Calculated properties

## Ca<sub>2</sub>PO<sub>3</sub>N (010) [Pnma], O termination above Ca<sub>2</sub>PON, from the bulk band edges
r2SCAN meta-GGA results
E<sub>vac</sub> − E<sub>CBM</sub>: 0.85 eV

## ZrP<sub>2</sub>S<sub>7</sub> (101) [Fddd], S termination above S, from the bulk band edges
r²SCAN+rVV10 results
E<sub>vac</sub> − E<sub>CBM</sub>: 4.58 eV

## Cu<sub>2</sub>MgGeTe<sub>4</sub> (101) [I-42m], half a plane of Mg termination above Te, from the bulk band edges
HSE06 hybrid DFT results
E<sub>vac</sub> − E<sub>CBM</sub>: 4.64 eV

## chalcopyrite GaAs<sub>0.5</sub>P<sub>0.5</sub> (001), half a plane of Ga termination above AsP, from the bulk band edges
r2SCAN meta-GGA results
E<sub>vac</sub> − E<sub>CBM</sub>: 3.27 eV

## K(H<sub>2</sub>SO<sub>4</sub>)(HSO<sub>4</sub>) [P2<sub>1</sub>/c], (010) surface, 2 O termination above half a plane of K and S, from the bulk band edges
HSE06 hybrid DFT results
E<sub>vac</sub> − E<sub>CBM</sub>: 0.71 eV

## SrLaAuTe2S [Cmcm], (130) surface, ending in Au over S, from the bulk band edges
HSE06 hybrid DFT results
E<sub>vac</sub> − E<sub>CBM</sub>: 3.20 eV

## PbSnTe<sub>2</sub> (10-14) [R3m], Sn termination above Te, from the bulk band edges
HSE06 hybrid DFT results
E<sub>vac</sub> − E<sub>CBM</sub>: 3.65 eV

## CaAsO<sub>3</sub> (001) [P-1], AsO<sub>2</sub> termination above As, from the bulk band edges
r2SCAN meta-GGA results
E<sub>vac</sub> − E<sub>CBM</sub>: 2.60 eV

## fergusonite NdNbO<sub>4</sub> (110), NdO termination above O, from the bulk band edges
HSE06 hybrid DFT results
remark: 4f levels left out
E<sub>vac</sub> − E<sub>CBM</sub>: 0.73 eV

## SrCd<sub>2</sub>As<sub>2</sub> (0001) [P-3m1], Cd termination above As, from the bulk band edges
r²SCAN+rVV10 results
E<sub>vac</sub> − E<sub>CBM</sub>: 3.55 eV

## CdZn<sub>2</sub>S<sub>3</sub> (101) [Cc], S termination above CdZn<sub>2</sub>S, from the bulk band edges
r2SCAN meta-GGA results
E<sub>vac</sub> − E<sub>CBM</sub>: 4.05 eV

## Bi<sub>6</sub>TeO<sub>12</sub> (21-34) [R-3], 2 O termination above 2 O and Bi<sub>6</sub>TeO<sub>4</sub>, from the bulk band edges
r2SCAN meta-GGA results
E<sub>vac</sub> − E<sub>CBM</sub>: 3.08 eV

## La<sub>3</sub>BiO<sub>7</sub> (110) [Cmcm], half a plane of O termination above 2 O and La, from the bulk band edges
HSE06 hybrid DFT results
E<sub>vac</sub> − E<sub>CBM</sub>: 3.53 eV

## Rb2KBiF6 [Fm-3m], (110) surface, ending in 2 F over Rb2KBiF2, from the bulk band edges
r2SCAN meta-GGA results
E<sub>vac</sub> − E<sub>CBM</sub>: 0.66 eV

## BaPd<sub>2</sub>S<sub>4</sub> (201) [P2<sub>1</sub>/m], S (out of 3 S) termination above S, 2 S (out of 3 S) and BaPd, from the bulk band edges
HSE06 hybrid DFT results
E<sub>vac</sub> − E<sub>CBM</sub>: 3.86 eV

## NaGaCr<sub>2</sub>O<sub>8</sub> (001) [C2/m], half a plane of Na termination above O, from the bulk band edges
HSE06 hybrid DFT results
E<sub>vac</sub> − E<sub>CBM</sub>: 3.60 eV